## indium monotelluride, 2D sheet, 180°-twisted bilayer, Te-on-Te stacking
HSE03 results
ionization energy: 5.48 eV